Computed values

PBE0-D3(BJ)//ωB97X-D3(BJ) run on gas-phase reaction HN(CH3)2 + Si(NH2)4 → NH3 + Si(NH2)3(N(CH3)2), second reactant: a molecular model of an amino group; surface modeled: silicon nitride (remark: not checked against measurements; part of the path wasn't followed, so the barrier may be higher) finished: enthalpy barrier at 298 K with respect to the free reactants on the singlet potential energy surface = 90.8 kJ/mol
PBE0-D3(BJ)//ωB97X-D3(BJ) run on the gas-phase silylation Zn(CH3)2 + Si2H6 → Zn(SiH3)(CH3) + SiH3CH3 (remark: not checked against measurements) finished: enthalpy barrier at 298 K with respect to the free reactants on the singlet potential energy surface = 139.0 kJ/mol
r2SCAN-D4//PBE0-D3(BJ) run on gas-phase reaction TeH(nPr) → Te + C3H8 (remark: not checked against measurements; the products need a change of spin) finished: ΔH‡ (298 K), one step = 153.2 kJ/mol
r2SCAN-D4//ωB97X-D3(BJ) run on gas-phase reaction H2O + SiH(NH2)3 → H2 + Si(OH)(NH2)3, second reactant: a molecular model of a hydride on nitride; surface modeled: silicon nitride (remark: not checked against measurements) finished: enthalpy barrier at 298 K with respect to the free reactants on the singlet potential energy surface = 103.1 kJ/mol
PBE0-D3(BJ)//ωB97X-D3(BJ) run on gas-phase formation of TiCl4 and SiH2ClCH3 from Ti(CH3)Cl3 and SiH2Cl2 via ligand exchange (remark: not checked against measurements) finished: enthalpy barrier at 298 K with respect to the free reactants on the singlet potential energy surface = 94.1 kJ/mol
PW6B95-D3(BJ)//ωB97X-D3(BJ) run on gas-phase reaction CoCp(CO)2 + Si(OH)(NH2)3 → Co(OSi(NH2)3)(CO)2 + CpH, second reactant: a molecular model of a silanol on nitride; surface modeled: silicon nitride (remark: not checked against measurements; another of the model's groups binds in the highest saddle, which may lie too low) finished: enthalpy barrier at 298 K with respect to the free reactants on the triplet potential energy surface = 84.4 kJ/mol
ωB97M-V//ωB97X-D3(BJ) run on gas-phase reaction CoCp(CO) + Si(OH)(OSiH3)3 → CoH(OSi(OSiH3)3)Cp(CO), second reactant: a molecular model of a lone silanol; surface modeled: silica (remark: not checked against measurements) finished: enthalpy barrier at 298 K with respect to the free reactants on the singlet potential energy surface = 81.7 kJ/mol
CCSD(T)//PBE0-D3(BJ) run on gas-phase reaction IrHF2 → IrF + HF (remark: not checked against measurements; the saddle lies below the separated products; the program warned about an electronic state) finished: ΔH‡ (298 K), one step = 149.6 kJ/mol
RPBE//PBE0-D3(BJ) run on the gas-phase reaction Al(dmap)Cl2 → Al(CH3N(CH2)CH3)Cl2 + CH3CHO, dmap: 1-dimethylamino-2-propoxide (remark: the same calculation in ωB97M-V missed its lab check on main-group barriers) finished: enthalpy of activation at 298 K for a single step = 219.0 kJ/mol
ωB97M-V//PBE0-D3(BJ) run on the gas-phase reaction SnMe3(NHMe) → SnHMe3 + HN=CH2 (remark: not checked against measurements) finished: ΔH‡ (298 K), one step = 254.9 kJ/mol, Δ‡G (one step, 298 K, 1 bar) = 260 kJ/mol, Δ‡G (one step, 500 K, 1 bar) = 262 kJ/mol, Δ‡G (one step, 700 K, 1 bar) = 264 kJ/mol
PBE0-D3(BJ) run on the gas-phase reaction SbH2(NEt2) → SbH2(NHEt) + C2H4 (remark: not checked against measurements) finished: ΔH‡ (298 K), one step = 245.0 kJ/mol, activation entropy ΔS‡ at T = 298 K and p = 1 bar for a single step = -1 J/(mol K)
r2SCAN+rVV10//PBE0-D3(BJ) run on gas-phase reaction vtms → SiH(CH3)3 + C2H2, vtms: vinyltrimethylsilane, SiC5H12 (remark: the same calculation in ωB97M-V missed its lab check on main-group barriers) finished: enthalpy of activation at 298 K for a single step = 355.4 kJ/mol